Within r²SCAN, Na$_3$LuF$_6$ (P2$_1$/m) is found to have an enthalpy of formation of -3.5 eV/atom.
La$_2$NiO$_4$ (Immm) was studied in r2SCAN+U, where its enthalpy of formation equals -3.0 eV/atom.
YPdPt$_2$ (P4/mmm) was studied in r²SCAN, where its enthalpy of formation equals -1.0 eV/atom.
CsMn4As3 (P4/mmm) was studied in r2SCAN+rVV10, where its enthalpy of formation equals -0.6 eV/atom.
Within r2SCAN+rVV10, K$_3$HBr$_2$ (P-3m1) is found to have an enthalpy of formation of -1.4 eV/atom.
BaMg$_2$CoH$_8$ (Pmmm) was studied in r2SCAN+rVV10, where its enthalpy of formation equals -0.4 eV/atom.
Ta$_2$CoSi$_2$ (Immm) was studied in GGA-PBE, where its enthalpy of formation equals -0.6 eV/atom.
Within r²SCAN, HfMoB2 (Amm2) is found to have an enthalpy of formation of -0.8 eV/atom.
TlFe$_3$Te$_3$ (P6$_3$/m) was studied in r2SCAN+rVV10, where its enthalpy of formation equals -0.1 eV/atom.
Cs$_2$YInH$_6$ (Fm-3m) was studied in HSE06, where its enthalpy of formation equals -0.1 eV/atom.
Within r²SCAN, ordered SrZr$_{0.5}$Ti$_{0.5}$O$_3$ (P4/mmm) is found to have an enthalpy of formation of -3.5 eV/atom.
Within r²SCAN, ThCr2Si2-type BaRu2As2 (I4/mmm) is found to have an enthalpy of formation of -0.8 eV/atom.
BPO$_4$ (boron phosphate) (Cm) was studied in HSE06, where its enthalpy of formation equals -2.4 eV/atom.
Within r²SCAN, Th$_3$HgC (Pm-3m) is found to have an enthalpy of formation of -0.3 eV/atom.
Within r²SCAN, LaNiAsH$_2$ (P-6m2) is found to have an enthalpy of formation of -0.8 eV/atom.
Within r2SCAN+rVV10, α-LiFeO2-type lithium indium oxide is found to have an enthalpy of formation of -2.0 eV/atom.
Li$_3$Ti$_2$O$_5$ (C2/m) was studied in GGA-PBEsol, where its enthalpy of formation equals -2.7 eV/atom.
Within r²SCAN, Ti$_2$BeAl$_2$ (I4/mmm) is found to have an enthalpy of formation of -0.2 eV/atom.
In7Te10 (R32) was studied in r2SCAN+rVV10, where its enthalpy of formation equals -0.4 eV/atom.
Within r²SCAN, MgIr$_3$B (Pm-3m) is found to have an enthalpy of formation of -0.3 eV/atom.
Within r²SCAN, β-tin germanium (I4$_1$/amd) is found to have an enthalpy of formation of 0.4 eV/atom.
Within optB86b-vdW, PbGe3Se4 (Pm) is found to have an enthalpy of formation of -0.3 eV/atom.
Within GGA-PBE, ordered Mg$_{0.5}$Zn$_{0.5}$O (I4$_1$/amd) is found to have an enthalpy of formation of -2.0 eV/atom.
Within r²SCAN, Pd$_5$HgIn$_4$ (R-3m) is found to have an enthalpy of formation of -0.5 eV/atom.
LiPdPtBe (F-43m) was studied in r²SCAN, where its enthalpy of formation equals -0.6 eV/atom.
Y$_2$AlGe$_2$ (P4/mbm) was studied in r²SCAN, where its enthalpy of formation equals -0.8 eV/atom.
Nb$_6$HgPb (Pm-3) was studied in r²SCAN, where its enthalpy of formation equals 0.1 eV/atom.
Li$_3$ScBr$_6$ (lithium scandium bromide) (C2/m) was studied in r²SCAN, where its enthalpy of formation equals -1.8 eV/atom.
K$_2$NaBi (Fm-3m) was studied in r2SCAN+rVV10, where its enthalpy of formation equals -0.4 eV/atom.
PdAg5HgIn (P4/mmm) was studied in r²SCAN, where its enthalpy of formation equals -0.1 eV/atom.
Within r2SCAN+rVV10, Ba$_3$TiS$_5$ (I4/mcm) is found to have an enthalpy of formation of -2.2 eV/atom.
Na$_3$SrAu (Cmcm) was studied in r2SCAN+rVV10, where its enthalpy of formation equals -0.3 eV/atom.